According to optB88-vdW//r2SCAN+rVV10, the reaction [C2H3O2]* + Mo(NMe2)4 → NMe2* + [C2H3O2]Mo(NMe2)3* (Mo(NMe2)4 = tetrakis(dimethylamido)molybdenum) at a full inhibitor layer of acetic acid (bound by AcOH → C2H3O2* + ½ H2; 7.4 per nm²), less one molecule per cell, on W(110) (clean surface) (cell footprint 1.48 nm²) (remark: not checked against measurements; a structure isn't fully relaxed; from a constrained structure, not a true saddle) has a transition-state energy (relative to the separated reactants) of 6.07 eV and an activation barrier (from the adsorbed state) of 6.67 eV.
At the rev-vdW-DF2//r2SCAN+rVV10 level, the reaction [C6H6N]* + Mo(CO)6 → [C6H6N]Mo(CO)5* + CO at a full inhibitor layer of aniline (bound by aniline + OH* → C6H6N* + H2O; 4.5 per nm²), less one molecule per cell, on amorphous Al2O3 with 7.2 OH per nm² (1.11 nm² cell) (remark: not checked against measurements; one patch of a glass that a learned potential made; the slab has a lower form) shows a transition-state energy (relative to the separated reactants) of 1.44 eV, an activation barrier (from the adsorbed state) of 1.86 eV, a reaction energy (from the separated reactants to the adsorbed products) of 0.76 eV and a reaction energy (from the separated reactants to the separated products) of 0.76 eV.
According to optB88-vdW//r2SCAN+rVV10, the reaction Hf(NEtMe)4 → HfC12H32N4(H)* (in which the surface's O-H bond parts, with what it took from the surface in brackets; Hf(NEtMe)4 = tetrakis(ethylmethylamido)hafnium) at a full inhibitor layer of aniline (bound by aniline + OH* → C6H6N* + H2O; 4.2 per nm²), less one molecule per cell, on amorphous HfO2 with 6.7 OH per nm² (1.19 nm² cell) (remark: not checked against measurements; one patch of a glass that a learned potential made) has a transition-state energy (relative to the separated reactants) of -1.04 eV, a shift of the transition-state energy by the inhibitor (inhibited less uninhibited surface, each at its best site) of 0.69 eV and a reaction energy (from the separated reactants to the adsorbed products) of -1.55 eV.
At the optB88-vdW//r2SCAN+rVV10 level, the reaction O-H* + Hf(NMe2)4 → O-Hf(NMe2)3* + HNMe2 (Hf(NMe2)4 = tetrakis(dimethylamido)hafnium) at a full inhibitor layer of trimethoxy(phenyl)silane (bound by SiPh(OMe)3 + H* → SiC8H11O2* + CH4O; 2.1 per nm²), less one molecule per cell, on amorphous SiO2 surface with an OH density of 4.1 nm⁻² (cell footprint 1.45 nm²) (remark: not checked against measurements; a higher saddle may lie on the way; an unconfirmed saddle; one patch of a glass that a learned potential made; the reference layer relaxed to a lower form; the slab has a lower form) shows a transition-state energy (relative to the separated reactants) of -1.17 eV and an activation barrier (from the adsorbed state) of 0.19 eV.
According to rev-vdW-DF2//r2SCAN+rVV10, the reaction Si2Cl6 → Si(SiCl3)Cl2* + Cl* on bare Cu(111) (0.88 nm² cell) (remark: r2SCAN+rVV10 missed its lab check on barriers) has a transition-state energy (relative to the separated reactants) of 0.26 eV.
According to r2SCAN+rVV10, the reaction HfCp2Cl2 → Hf(C5H5)2Cl* + Cl* (HfCp2Cl2 = dichlorobis(cyclopentadienyl)hafnium) at a full inhibitor layer of acetic acid (bound by AcOH → C2H3O2* + ½ H2; 7.6 per nm²), less one molecule per cell, on Ru(0001) (clean surface) (cell footprint 1.57 nm²) (remark: not checked against measurements; an unconfirmed saddle) has a transition-state energy (relative to the separated reactants) of 1.20 eV, an activation barrier (from the adsorbed state) of 1.69 eV and a shift of the transition-state energy by the inhibitor (inhibited less uninhibited surface, each at its best site) of 3.45 eV.
According to r2SCAN+rVV10, the reaction MoF6 → MoF5* + F* at a full inhibitor layer of butylphosphonic acid (bound by BuPO3H2 → PC4H10O3* + ½ H2; 5.6 per nm²) on clean TiN(100) surface (cell footprint 1.78 nm²) (remark: not checked against measurements; from a constrained structure, not a true saddle; its electronic state is in doubt) has a transition-state energy (relative to the separated reactants) of 4.90 eV and a shift of the transition-state energy by the inhibitor (inhibited less uninhibited surface, each at its best site) of 9.47 eV.
According to HSE06-D3(BJ)//r2SCAN+rVV10, the reaction N-H* + HfCl4 → N-HfCl3* + HCl at a full inhibitor layer of acetylacetone (enol) (bound by Hacac + NH2* → C5H7O2* + NH3; 3.4 per nm²), less one molecule per cell, on a-Si3N4 slab terminated by NH2 (4.3 nm⁻²) and NH (4.3 nm⁻²) (cell footprint 1.16 nm²) (remark: not checked against measurements; from a constrained structure, not a true saddle; its edge-sharing tetrahedra may be unusually reactive; one patch of a glass that a learned potential made; the slab has a lower form) has a transition-state energy (relative to the separated reactants) of -0.25 eV, an activation barrier (from the adsorbed state) of 1.28 eV and a shift of the transition-state energy by the inhibitor (inhibited less uninhibited surface, each at its best site) of 1.24 eV.